Calculations on a single aluminum adatom on a bare TaC(100) surface with r²SCAN+rVV10 (remark: this method missed its lab check on metal adatoms) yield an adsorption energy relative to the free atom (negative = bound) of -3.293 eV.
Calculations on the reaction Ga-O + HBr → Ga-Br + H-O of one molecule with one Ga-O bond in amorphous Ga2O3 (lowest found in a search over such bonds) with r²SCAN on r²SCAN+rVV10 geometries (remark: the same calculation in r2SCAN+rVV10 missed its lab check on reaction energies; a learned potential made the glass; the search is unsure in glasses with a metal; the attacked bond doesn't fully break) yield a reaction energy ΔE referenced to the isolated molecule and the bare glass, negative if favorable of -1.22 eV.
Calculations on one impact of a neutral 5 eV F atom on Si(100)-(2×1):F with one F per dimer Si atom (incidence normal to the surface, impact site 0.1 Å from the uppermost Si atom, passing 0.59 Å from F sitting 1.5 Å above the top and 0.10 Å from Si sitting at the top, target at 0 K, taken at the strongest force on the projectile) with RPBE on r²SCAN geometries (remark: not checked against measurements; one trajectory, not a mean) yield a potential energy relative to the slab at rest and the projectile at infinity of 0.74 eV.
Calculations on interfacial V in the Mo(110)/Si3N4(0001) coincidence interface (beta polymorph of Si3N4) (substitution at the most compressed Mo site, coverage one solute per 1.05 nm², 15 and 2 surface cells matched, relative rotation 19.5°, Si3N4 strained 3.6% and 1.5%) with r2SCAN (remark: not checked against measurements; an idealized interface, with no sites tried inside the Si3N4) yield an energy change on moving the solute from a substitutional site in bulk Mo to the segregation site of -0.27 eV.
Calculations on the reaction Ir(CH2CHCH2)3* + O* → Ir(CH2CHCH2)2(CH2CHCH)* + OH* on Ir(211) precovered with 7.7 O per nm² (1.82 nm² cell) with harmonic transition-state theory on optB88-vdW//rev-vdW-DF2 (remark: the same calculation in rev-vdW-DF2 missed its lab check on clean surfaces' barriers; a lower path, on which other bonds change too, may exist; may be too fast, as any rise to the separated fragments isn't counted) yield a log10 of the forward rate constant in s⁻¹ at 200 °C, per site at unit coverages of -3.6, a log10 of the forward rate constant in s⁻¹ at 300 °C, per site at unit coverages of -1.0 and a log10 of the forward rate constant in s⁻¹ at 400 °C, per site at unit coverages of 0.8.
With HISS, we obtain for a Si vacancy near the interface of SiO2 on Si0.75Ge0.25(110) strained to Si (0.8 Å into the Si0.75Ge0.25 from interface 1, at a site bonded to 1 O + 3 Si) (remark: one site in one model; one charge is only metastable; includes a wider rearrangement of the stack; the same calculation in HSE06 missed its lab check) an E_t − E_v (-1/-2), Si0.75Ge0.25 of 1.59 eV.
Calculations on the band of the Si-O stretch of OH bonded to Hf and Si (one mode per cell) at the reacting site after the step O-HfI3* + H2S → O-HfI2(SH)* + HI (earlier: HfI4 binds at O-H and loses I as HI) on Q³ α-cristobalite SiO2(101) surface (4.9 SiOH nm⁻²) (A_cell = 1.6 nm²) with rev-vdW-DF2 (remark: such values missed their lab check in r2SCAN+rVV10; the product may have lower forms) yield a harmonic frequency of 783 cm^-1.
Calculations on an In-for-Hf substitution adjacent to an In-for-Hf substitution (In_Hf–In_Hf) in monoclinic HfO2 [No. 14] (charge-state-specific ground-state geometry) with r2SCAN (remark: the pair may not be bound; not checked against measurements) yield a lowest of the three principal elastic dipole components, charge -2, Fermi level pinned to the VBM (positive = lattice dilation) of 7.0 eV, an intermediate principal value of the elastic dipole tensor (positive = expansive) for charge state -2, Fermi level at the VBM of 7.4 eV and a maximum principal elastic dipole, charge -2, E_F − E_VBM = 0 (positive for expansion) of 16.6 eV.